C7H7IO4 (P-1) by HSE06+D3 -> calculated density 2.122 g/cc, mean nearest-neighbour (NN) spacing 1.164 Å, unit-cell edge length a 4.080 Å, lattice constant b 8.351 Å, unit cell dimension c 13.15 Å, avg. 1NN shell distance (I site) 2.081 Å
ordered Sr0.5Ca0.5SnO3 (P4/mmm) by r²SCAN (remark: doubtful) -> mh* (harmonic average over directions) 1.035 m0
RbFeGaF6 (P312), strained +3.6% in shear between [0001] and [1-100] by PBEsol+SOC -> net spin moment 0.4 μ_B/atom
Mg8SeTe7 (Fmm2), -0.75% biaxial strain in the (100) plane by HSE06 -> electron effective mass m* 0.20 m0
ordered Hf0.5Ti0.5Zn2Al3 (I-42m) by HSE06 -> cell volume per atom 17 A^3/atom
CSe2 (P4_2/mnm), under an applied pressure of 6 GPa by rVV10 (remark: without LO-TO splitting) -> ω_max(Γ) 1244 cm⁻¹
Rb2MnBr4 (Fmmm), uniaxial [001] strain of -1% by optPBE-vdW -> net spin moment 0.0 μ_B/atom
Pt3SeS3Te2 (P3m1), P3m1 order with 17% unlike pairs by PET-OMAD-S (machine-learned potential) (remark: doubtful: it includes the strain energy of another functional's geometry) -> enthalpy of formation -0.4 eV per atom
ilmenite-type ZnGeO3, biaxially strained by -1.5% in the (11-20) plane by mBJ -> computed bandgap 4.5 eV
Ba2HfNbSe6 (P4/mmm) by PBEsol -> electronic DOS in a window of about ±0.2 eV centered on the Fermi energy 0.309 states/eV per atom
SnGe2 (C222_1) by PBEsol -> Debye temperature derived from elastic moduli 275.8 K
Co3Pt4Cu5 (P3m1), uniaxial [11-20] strain of +1.5% by AM05 -> electronic DOS in a window of about ±0.4 eV centered on the Fermi energy 0.767 states/eV per atom, spin polarization near the Fermi level -33.41 %, highest spin magnetic moment among all atomic sites 1.754 Bohr magnetons
MgZr2ScRu2 (I4mm) by vdW-DF (remark: doubtful: it includes the strain energy of another functional's geometry) -> enthalpy of formation -0.5 eV per atom
Pb4HgS3Se2 (I4/mmm) by MACE-MPA-0 (machine-learned potential) -> cell volume per atom 28 A^3/atom
V3Cu (Cmmm) by r²SCAN -> K0 185 GPa
Zr6NiSe2 (P-62m) by SevenNet-l3i5 (machine-learned potential) -> lowest q = 0 optical phonon frequency ν_opt (minus sign if imaginary) 79.47 cm⁻¹
C4H5BrN2O (P-1) by TASK (remark: doubtful) -> electron effective mass m* 3.87 m0
PtCo3Al4 (P4/mmm), uniaxial [110] strain of +0.75% by LDA -> cell volume per atom 12 A^3/atom
hexagonal Laves phase Mn2Co3Ge (P63/mmc), -1.5% biaxial strain in the (11-20) plane by HSE06 -> cell volume per atom 13 A^3/atom
V4Ni3Co (P4/mmm) by SevenNet-0 (machine-learned potential) -> lowest q = 0 optical phonon frequency ν_opt (minus sign if imaginary) 84.53 cm⁻¹
Ti4Ni (I4/m) by EAM (force field) -> GH 33.66 GPa, Hill-averaged Young's modulus 91.83 GPa, C11 169.6 GPa, C12 66.63 GPa, C13 102.8 GPa, C33 129.9 GPa
TaAs (I41md), +2% uniaxial strain along [100], other dimensions held by LDA -> computed bandgap 0.0 eV
Hf2Co2Ag (P4/mbm) by PBEsol+SOC -> electronic DOS in a window of about ±0.2 eV centered on the Fermi energy 0.795 states/eV per atom
ordered CdSnAs0.5Sb1.5 (C2) by PET-MAD-S 1.6 (machine-learned potential) -> K0 44 GPa